Calculated properties

| Compound | Space group | Case | Functional | Remark | a_iso(⁹¹Zr) [MHz] |
|---|---|---|---|---|---|
| monoclinic ZrO2 | P2_1/c, monoclinic | V_O defect, charge -1, spin 1/2, on the O site with 4 Zr at a mean 2.21 Å, about C1 symmetry, nucleus: Zr with 6 O at 2.07 to 2.26 Å, 3.43 Å from the atom with the most spin | PBEsol on HSE06 geometries | hardly checked against measurements for such a metal; much of the isotropic part may be the PAW potential's error; the isotropic part is numerically unsure by about 3 MHz; the orbital term is left out, and may be large; the isotropic part lacks core polarization | -10.7 |